Calculations on B4Co2Mo (Immm, orthorhombic) with r²SCAN (remark: not checked against measurements) yield an areal ballistic conductance for transport normal to the (111) plane of 0.572 ×10¹⁵ S/m² and a ⟨G/A⟩ in the ballistic limit, averaged over all plane normals of 0.513 ×10¹⁵ S/m².
With r2SCAN+rVV10, we obtain for the band of the Si-O stretch of OH bonded to Si (mixed with the motion of the slab's own bonds; the higher in wavenumber of 2 such; one mode per cell) at the reacting site after the step O-Ru(C5H5)* + H2O → O-Ru(OH)* + CpH (earlier: RuCp2 binds at O-H and loses Cp as CpH) on α-cristobalite SiO2(101) with 4.9 single silanols per nm² (1.6 nm² cell) (remark: such values missed their lab check in r2SCAN+rVV10; the product may have lower forms) a harmonic wavenumber of 1042 cm^-1 and an ω_harm (D in place of H) of 1011 cm^-1.
With LAK on r2SCAN geometries, we obtain for a Zn atom (bonded to 4 O; 3.50 Å from the defect) at an O vacancy (charge 0; the missing O was bonded to 3 In; nearest metals In at 1.9 Å, In at 1.9 Å, In at 2.3 Å, Zn at 3.5 Å and Zn at 3.5 Å) in amorphous In-Ga-Zn-O (In:Ga:Zn = 3:1:2) (remark: such values missed their lab check; a learned potential made the glass; the sign means little, as η is near 1) a QCC C_Q for Zn-67 of 21.4 MHz.
Calculations on a H-for-Te substitution in Bi3SbTe6 (R-3m, rhombohedral) (at the 6c lattice site of an ordered alloy, surrounded by 3 bismuth atoms averaging 3.07 Å from the site) with DD-RSH-CAM (remark: this charge state isn't settled) yield a nearest-neighbour distance dNN of H (neighbour: Bi), charge +1 of 1.91 angstrom, a H off-site displacement, q = +1 of 1.21 angstrom, a nearest-neighbour distance dNN of H (neighbour: Bi), charge -3 of 1.84 angstrom and a H off-site displacement, q = -3 of 1.52 angstrom.
Calculations on the silicon nitride wet-etch step in which H2O cleaves the Si-N bond of the model cluster SiF3-NHSi(OH)3 in aqueous solution (3 additional explicit water molecules, pure water, associative mechanism) with PBE0-D3(BJ)/SMD//B3LYP-D4 (remark: this method missed its lab check; the change with temperature is unreliable; ωB97M-V's Si-N barriers are far below those from measured etch rates) yield a log10(k_Eyring/s⁻¹) per bond at 80 °C in pure water of 9.1 and a log10(k_Eyring/s⁻¹) per bond at 160 °C in pure water of 8.3.
Calculations on substitutional Be paired with H in an interstitial position in carbon (Fd-3m, cubic) (charge 0, spin 1/2, about Cs symmetry, nucleus: C with 1 H at 1.10 Å, 3 C at 1.52 to 1.54 Å and 1 Be at 1.87 Å, 2.75 Å from the atom with the most spin) with r2SCAN on HSE06 geometries (remark: probably depends on the cell's size) yield a spin density integrated over the atom's Voronoi cell of 0.029 electrons.
Calculations on a free-standing 1.11 nm thick (110) film of TaC (Fm-3m) (7 atomic layers) with r²SCAN yield a g(EF), electronic density of states per atom at the Fermi level of 0.356 states/(eV atom).
Calculations on V migration by the interstitial mechanism in WSi2 (I4/mmm) with RPBE on r2SCAN geometries (remark: not checked against measurements; may not be converged with the cell's size) yield a highest saddle-point energy along the V diffusion path relative to bulk V of 7.15 eV.
With r2SCAN ΔSCF on r2SCAN+rVV10 geometries, we obtain for an O atom (in C2H3O2, which has no bond to the surface; bonded to C; accepting 2 H bonds from N; one of 2 alike) of reacted acetic acid (split into C2H3O2 (with no bond to the surface) and H (on N)) on (10-10)-oriented GaN whose outermost Ga atoms each carry one NH2 and whose outermost N atoms each carry one H (surface coverage 1.01 nm⁻²) (remark: not checked against measurements; other products may be lower) an O 1s binding energy minus that of O bonded to C in gaseous AcOH of -3.24 eV, an initial-state term of ΔEB(O 1s) relative to O attached to C in AcOH gas of -1.36 eV and an O 1s core-level shift minus its initial-state part, relative to O bonded to C in gas-phase AcOH of -1.88 eV.
With r2SCAN+rVV10, we obtain for a single B adatom on Al(110) a nearest-neighbor Al distance at the saddle point of the minimum-barrier hop of 2.07 angstrom, a height above the topmost atom of the clean surface at the saddle point of the lowest-barrier hop of 0.18 angstrom, an atoms-in-molecules (AIM) charge at the saddle point of the minimum-barrier hop of -2.78 e and a magnitude of the adatom's Hirshfeld spin moment at the transition state of the lowest-barrier hop of 0.00 μ_B.
Calculations on zb-Zn0.67Mg0.33O:Al with Al on 4.17% of cation sites and compensating cation vacancies on 2.08% (0 GPa, Zn29Mg16Al2O48 quasirandom supercell, single configuration) with HSE06 on r2SCAN+rVV10 geometries (remark: not checked against measurements) yield a total energy relative to the wurtzite structure of 40.2 meV per formula unit.
Calculations on the gas-phase reaction cyclo[C(CO)CHCHCHCH] → cyclo[CCHCHCHCH] + CO with a collision-limit estimate on CCSD(T)//PBE0-D3(BJ) with Lindemann falloff (remark: not checked against measurements; the products need a change of spin) yield an upper bound on the rate constant as log10(k/s⁻¹), 300 °C, 100 Pa N2 of -7.9.